orthorhombic Cr2TiGe6 (C222), -3% biaxial strain in the (001) plane
functional: BLYP
remark: doubtful
near-Fermi-level density of states (DOS, window half-width ≈ 0.2 eV): 0.392 states/eV per atom
spin polarization near the Fermi level: -16.37 %

rhombohedral Mn2SSe (R-3m)
functional: DFT (PBEsol)
remark: not the ground state
near-Fermi-level density of states (DOS, window half-width ≈ 0.2 eV): 0.616 states/eV per atom
mean magnitude of the group velocity on the Fermi surface: 4.453 10⁵ m/s
spin polarization near the Fermi level: -20.16 %
maximum spin magnetic moment on a single atom: 3.709 μ_B

FeNiB2 (Imma), +4.5% biaxial strain in the (001) plane
functional: DFT-LDA
near-Fermi-level density of states (DOS, window half-width ≈ 0.2 eV): 0.571 states/eV per atom
spin polarization near the Fermi level: -42.78 %
maximum spin magnetic moment on a single atom: 0.727 μ_B

trigonal MoReS2Te2 (P3m1)
functional: PBE+SOC
near-Fermi-level density of states (DOS, window half-width ≈ 0.2 eV): 0.420 states/eV per atom

W2N (P-3m1), on the lattice of Ta2N
functional: r2SCAN+rVV10
near-Fermi-level density of states (DOS, window half-width ≈ 0.2 eV): 0.762 states/eV per atom
mean magnitude of the group velocity on the Fermi surface: 5.814 10⁵ m/s

PdNiGe2 (Pmn21)
functional: DFT (PBE)
near-Fermi-level density of states (DOS, window half-width ≈ 0.2 eV): 0.345 states/eV per atom

TiRhCoAl (P4mm)
functional: rSCAN
near-Fermi-level density of states (DOS, window half-width ≈ 0.2 eV): 0.616 states/eV per atom
mean magnitude of the group velocity on the Fermi surface: 2.782 10⁵ m/s

MnP-type RhGe
functional: r2SCAN meta-GGA
near-Fermi-level density of states (DOS, window half-width ≈ 0.2 eV): 0.447 states/eV per atom

CdO, two-dimensional (2D) nanosheet
functional: PBE+D3(BJ)
near-Fermi-level density of states (DOS, window half-width ≈ 0.2 eV): 0.080 states/eV per atom

cubic PbNaLi2 (Fm-3m)
functional: DFT-LDA
near-Fermi-level density of states (DOS, window half-width ≈ 0.2 eV): 0.400 states/eV per atom
mean magnitude of the group velocity on the Fermi surface: 6.698 10⁵ m/s
shear modulus (VRH average): 19.01 GPa
modulus of elasticity (Hill average): 46.60 GPa
second-order elastic constant C11: 42.06 GPa
second-order elastic constant C12: 21.38 GPa

CsCl-type RuSi, +1.5% biaxial strain in the (110) plane
functional: DFT (PBEsol)
near-Fermi-level density of states (DOS, window half-width ≈ 0.2 eV): 0.119 states/eV per atom
energy difference ΔE with respect to the unstrained lattice: 7.187 meV per atom
mean in-plane stress σ∥ (positive = tensile): 6.221 GPa

orthorhombic PtIr7 (Cmmm), -1.2% biaxial strain in the (010) plane
functional: r2SCAN meta-GGA
near-Fermi-level density of states (DOS, window half-width ≈ 0.2 eV): 0.929 states/eV per atom
energy difference ΔE with respect to the unstrained lattice: 8.251 meV per atom
mean in-plane stress σ∥ (positive = tensile): -7.864 GPa